First-principles data

1. SiHBrI + F channel of gas-phase SiHFBrI dissociation: B2GP-PLYP-D3(BJ)//ωB97X-D3(BJ) (remark: not checked against measurements) bond dissociation energy at 0 K 6.33 eV
2. a-MoO$_{3}$ surface (4.1 OH nm⁻²) representing the native oxide of molybdenum, tetrakis(dimethylamido)hafnium adsorbed on a full inhibitor layer of aniline (bound by aniline + OH* → C6H6N* + H2O; 2.7 per nm²), supercell area of 1.46 nm²: transition-state theory on HSE06-D3(BJ)//r²SCAN+rVV10 (remark: not checked against measurements; one patch of a glass that a learned potential made; with estimated vibrations) Arrhenius activation energy E$_{a}$,des for desorption of the intact molecule, T = 250 °C 1.84 eV, log10 k$_{des}$ (k$_{des}$ in s⁻¹) for desorption of the intact molecule at 150 °C -1.5, log10 k$_{des}$ (k$_{des}$ in s⁻¹) for desorption of the intact molecule at 250 °C 2.7, log10 k$_{des}$ (k$_{des}$ in s⁻¹) for desorption of the intact molecule at 350 °C 5.5
3. gaseous SnF4(PH3), name: tetrafluoro(phosphine)tin: binary-encounter-Bethe (BEB) theory on Hartree-Fock orbitals with an ωB97M-V threshold (remark: not checked against measurements) peak electron-impact TICS 10.1 Å², electron energy at the ionization cross section maximum 100 eV
4. hydroxylated monoclinic ZrO$_{2}$ (-111) facet with 4.5 μ-OH groups per nm², surface Zr atom (bonded to 6 O, and to 2 O of the adsorbate; 1.1 Å below the adsorbate-free surface's top heavy atom) beside reacted acetylacetone (enol) (split into C5H7O2 (on Zr) and H (on O)), at a coverage of 0.75/nm²: r²SCAN on r²SCAN+rVV10 geometries (remark: other products may be lower) ground-state Bader charge of Zr 2.72 e, Bader charge of Zr with the core hole (hole charge included) 2.75 e
5. gas-phase dissociation CoCp(CO)2⁻ → Co(CO)2⁻ + Cp: ωB97M-V//ωB97X-D3(BJ) (remark: not checked against measurements; unsure, as CCSD(T) disagrees; the double hybrid and the other functionals disagree; spin-contaminated; a ground state's spin is unsure) ΔE$_{diss}$(0 K) 3.18 eV
6. diamond cubic Si, substitutional Ag impurity ($\mathrm{Ag_{Si}}$), charge 0, spin 1/2, about Cs symmetry, nucleus: Ag with 4 Si at 2.45 to 2.48 Å, part of the defect, 2.47 Å from the atom with the most spin: r²SCAN on HSE06 geometries (remark: not the lowest state that a search found; not HSE06's ground state; may be spin-contaminated; sensitive to the k-mesh) net spin within the atom's Voronoi cell 0.148 electrons
7. polar orthorhombic (Pca21) ZrO2 with Y on 6.25% of the cation sites and Nb on 6.25% of the cation sites, stress-free, one quasi-random Zr28Y2Nb2O64 cell, single domain, axis 1 the long one and 3 along the polarization as counted from fluorite: HSE (remark: not checked against measurements) piezoelectric stress constant e33 -1.50 C/m2, piezoelectric stress constant e31 -2.31 C/m2, piezoelectric stress constant e32 -1.90 C/m2, piezoelectric stress constant e15 -0.36 C/m2, piezoelectric stress constant e24 0.70 C/m2
8. Ruddlesden-Popper Sr2TiO4, (001) film clamped to the lattice of LaNiO3, space group I4/mmm, the ideal Ruddlesden-Popper cell's axes a ≤ b: PBEsol on r²SCAN+rVV10 geometries (remark: this method missed its lab check) aa component of the electronic dielectric tensor 5.20, bb component of the electronic dielectric tensor 5.20, c-axis electronic dielectric constant 4.79
9. Ca5Pd6Ge6 (space group Im-3m), r2SCAN structure: HSE06 + Boltzmann transport with a constant mean free path (remark: not checked against measurements) Δρ$_{⊥}$/ρ$_{0}$ (orbital, averaged over three axes, Bλ = 100 T·nm) 2.5 %, Δρ$_{⊥}$/ρ$_{0}$ (orbital, averaged over three axes, Bλ = 1000 T·nm) 57 %, three-axis-averaged longitudinal orbital magnetoresistance at Bλ = 100 T·nm 1.3 %, three-axis-averaged longitudinal orbital magnetoresistance at Bλ = 1000 T·nm 14 %
10. YCBr (space group #12), relaxed using the r2SCAN functional, b the shortest axis and c the longest: GGA-PBEsol (remark: without dispersion, so weakly bound layers or chains may lie too far apart) resistivity × mean free path (constant MFP, based on direction-averaged conductivity) 25.9 ×10⁻¹⁶ Ω m²
11. gaseous RuClBr3, name: tribromochlororuthenium: PBE0-D3(BJ)//ωB97X-D3(BJ) (remark: not checked against measurements) ionization energy without geometry relaxation 9.03 eV, IE_ad 9.01 eV, vertical first electron affinity 2.96 eV
12. gas-phase negative ion formation via e⁻ + CrF$_{3}$ → CrF$_{2}$⁻ + F: ωB97M-V//ωB97X-D3(BJ) (remark: not checked against measurements) thermochemical threshold E$_{th}$(0 K) 3.04 eV
13. wurtzite BeO (space group P63mc), F on O's site, in its lowest form at each charge: r²SCAN (remark: not checked against measurements) relaxation volume for q = -1, E$_{F}$ at the VBM 9.0 Å^3, relaxation volume for q = -1, E$_{F}$ at the CBM 1.1 Å^3, change in formation energy per unit tensile biaxial strain in the (001) plane for charge state -1 with the Fermi level at the valence band maximum -120 meV/%, strain sensitivity of the defect formation energy under [100] uniaxial tensile stress, signed minimum over orientations (q = -1, Fermi level at VBM) -50 meV/%, max. dE_f/dε over orientations (uniaxial stress ∥ [100], tensile ε > 0, q = -1, E$_{F}$ = E$_{VBM}$) -35 meV/%
14. gas-phase reaction SiH3CH3 → SiHCH3 + H2: transition-state theory on CCSD(T)//PBE0-D3(BJ) with Lindemann falloff (remark: the same calculation in ωB97M-V missed its lab check on main-group rates) log10 of the rate constant in s⁻¹ at 300 °C in 100 Pa of N$_{2}$ -9.5
15. surface reaction HN(CH$_{3}$)$_{2}$* → N(CH$_{3}$)$_{2}$* + H* on the Al-terminated γ-TiAl(110) surface: harmonic transition-state theory on optB88-vdW//rev-vdW-DF2 (remark: the same calculation in rev-vdW-DF2 missed its lab check on barriers) log10 of the forward rate constant in s⁻¹ at 200 °C 4.2, log10 of the forward rate constant in s⁻¹ at 300 °C 5.8, log10 of the forward rate constant in s⁻¹ at 400 °C 7.0, log10(k$_{rev}$/s⁻¹) at 300 °C, per site at unit coverages 1.5, log10 of the probability of reaction per surface impingement from the gas at 300 °C -1.4
16. reaction Rh(CH3CH(CH2)CH3)(PF3)2* → Rh(CH3C(CH2)CH3)(PF3)2* + H* on Al/Rh-terminated RhAl(110): optB88-vdW//rev-vdW-DF2 (remark: this method puts whole depositions too far uphill; a bond is so stretched that an adsorbate may be little more than its pieces) reaction energy with each species adsorbed separately -0.32 eV
17. gas-phase ion-pair formation e⁻ + InMe(SH) → In(SH)⁺ + CH3⁻ + e⁻: r²SCAN-D4//ωB97X-D3(BJ) (remark: not checked against measurements) thermochemical threshold E$_{th}$(0 K) 9.40 eV
18. hydroxylated anatase TiO2(001), with 4.7 terminal OH per nm²: r²SCAN+rVV10 (remark: the real surface's reconstruction is left out; a thin slab's edges, which may be those of its other face) E$_{VBM}$ − E$_{vac}$ -7.97 eV, CBM vs. vacuum -5.15 eV
19. monoanion [MoO$_{3}$(OH)]⁻ in water solution, singlet, tetrahedral structure: B3LYP-D4/C-PCM with no outer waters O–H bond length for the most positively charged H 0.972 Å, E$_{ZPE}$ 55.8 kJ/mol, coordination number of Mo 4
20. reaction 2 Ru(Me-amd)2(CO)2(g) + 4 SiHCl3(g) → Ru2Si3(s) + SiCl4(g) + 4 CH3NCCH2(g) + 4 HCN(g) + 4 CO(g) + 4 H2(g) + 8 HCl(g), Me-amd: N,N'-dimethylacetamidinate: CCSD(T) with measured sublimation enthalpies and rev-vdW-DF2's formation energy of the solid change in enthalpy on reaction, ΔH, at 298 K 16.73 eV
21. Si dangling bond (backed by two N and one O) with B in place of the Si near the interface of Si4O5N2 on Si(001), depth in a-Si$_{4}$O$_{5}$N$_{2}$ = 1.9 Å, relative to interface 1: r²SCAN (remark: one site in one model; not checked against measurements) passivation reaction energy (negative if exothermic) exchanging atoms with α-rhombohedral B and Si (Fermi level at mid-gap of Si) -0.28 eV
22. Ca-substituted polar orthorhombic Hf$_{0.5}$Zr$_{0.5}$O$_{2}$ with Ca on 6.25% of cation sites and 3.12% of the O sites vacant to compensate it, (111) thin film under -2% biaxial strain, one quasirandom Hf$_{15}$Zr$_{15}$Ca$_{2}$O$_{62}$ supercell: r²SCAN+rVV10 (remark: not checked against measurements) a-axis lattice constant 5.211 Å, cell length b 5.012 Å, c-axis length 5.078 Å
23. (0001) face of 4H-SiC with each surface silicon capped by a single OH group, band of the rock of CH3 bonded to Si (mixed with the antisymmetric Si-C stretch of CH3 bonded to Si; the 3rd highest in wavenumber of 3 such; 2 modes per cell) at the reacting site after the step O-H* + SiMe3(NMe2) → O-SiMe3* + HNMe2, simulation cell of 1.0 nm²: r²SCAN+rVV10 (remark: an idealized termination; the product may have lower forms) intensity-weighted harmonic frequency ΣI_iω_i/ΣI_i 664 cm^-1, ν̃_harm with H replaced by ²H 517 cm^-1
24. amorphous oxide of Ga and Zn in the atomic ratio 1:1, Ga atom (with a share of the trapped electrons; neighbours O at 1.84, 1.85 and 1.98 Å; nearest metal Ga at 2.51 Å; 1.45 Å from the defect) at an O vacancy (charge 0; the missing O was bonded to 2 Ga and 2 Zn; nearest metals Ga at 1.4 Å, Ga at 1.6 Å, Zn at 2.3 Å, Zn at 2.8 Å and Zn at 2.9 Å): r²SCAN (remark: not checked against measurements; a learned potential made the glass; with the core hole its sign may differ) initial-state Ga 1s binding energy relative to the average for gallium in the defect-free film 0.32 eV, initial-state gallium 1s core-electron binding energy minus that of the same atom without the defect 0.25 eV
25. an adlayer of atomic H on Si/Ti-terminated Ti5Si3(0001), 1.44 nm² cell: rev-vdW-DF2 (remark: the program warned about an electronic state) WF at 0.7 per nm² 4.52 eV, WF at 20.8 per nm² 4.55 eV, mean Bader charge per adsorbate at 20.8 per nm² -0.61 e
26. process RuCl4(g) + e⁻ → RuCl3(g) + Cl⁺(g) + 2e⁻: PBE0-D3(BJ)//ωB97X-D3(BJ) (remark: not checked against measurements; a ground state's spin is unsure) thermochemical threshold E$_{th}$(0 K) 15.41 eV
27. 2H-MoTe2 (space group P63/mmc), Re on Mo's site: r²SCAN+rVV10 with HSE06 band edges zero-phonon line for hole capture in charge state 0 0.91 eV, Franck–Condon relaxation energy on hole trapping by the 0 charge state 0.22 eV, average phonon energy for hole capture in charge state 0 14 meV, lower limit of the Huang-Rhys parameter for hole capture at q = 0 15.2, classical hole capture barrier (q = 0) 0.55 eV, luminescence band width at room temperature for capture of a hole by the defect with charge 0 0.25 eV
28. gas-phase negative ion formation via e⁻ + C$_{5}$F$_{10}$O → (CF$_{3}$)$_{2}$CFC(O)CF$_{2}$⁻ + F, parent molecule: perfluoro(3-methyl-2-butanone): PBE0-D3(BJ)//ωB97X-D3(BJ) (remark: not checked against measurements) thermochemical threshold E$_{th}$(0 K) 2.08 eV
29. methyl-terminated OSG (SiCOH) with Me/Si = 1.0 (Si$_{22}$C$_{22}$O$_{33}$H$_{66}$ cell), reaction Si-O + HBr → Si-Br + H-O of one molecule with one Si-O bond, at the saddle point for cleaving one typical 1.63 Å bond of a 130° Si–O–Si bridge, attacked Si center with 3 O and 1 C ligands, leaving O linked to 2 Si: r²SCAN+rVV10 (remark: the glass is a bond-switching model) atoms-in-molecules (AIM) charge on the Si undergoing attack 2.99 e, leaving O Bader charge -1.51 e, net atomic charge of the molecule's Br from Bader analysis -0.66 e, partial charge (Bader) on the transferred H 0.64 e
30. amorphous oxide of In and Zn in the atomic ratio 1:2, In atom (with a share of the trapped electrons; neighbours O at 2.15, 2.21, 2.24 and 2.62 Å; nearest metal Zn at 2.62 Å; 3.01 Å from the defect) at interstitial H (charge -1; as a hydroxyl; nearest metals Zn at 2.3 Å, Zn at 2.6 Å, Zn at 2.6 Å, Zn at 2.6 Å and Zn at 2.7 Å): r²SCAN (remark: such values missed their lab check, which had only other elements; a learned potential made the glass; it may ionize in a larger cell; metals trap two of the electrons, and in HSE06 such forms are almost never as stable as charge +1) ¹¹⁵In quadrupolar coupling constant C_Q -234 MHz, quadrupole asymmetry parameter η 0.63
31. gas-phase dissociative ionization e⁻ + iBu → C3H6⁺ + CH3 + 2 e⁻, parent molecule: isobutyl radical: B2GP-PLYP-D3(BJ)//ωB97X-D3(BJ) (remark: not checked against measurements) thermochemical threshold E$_{th}$(0 K) 10.37 eV
32. clean NiAl(110) surface, surface Al atom (bonded to 6 Ni and 2 Al, and to O of the adsorbate; 0.2 Å above the adsorbate-free surface's top heavy atom) beside intact adsorbed MeOH, at a coverage of 1.08/nm²: r²SCAN ΔSCF on r²SCAN+rVV10 geometries (remark: its lab check passed, but had no case like this; its calibration, in a metal, may not carry over) E$_{B}$(Al 2p3/2) (E$_{F}$ = 0, calibrated to one experimental line) 72.84 eV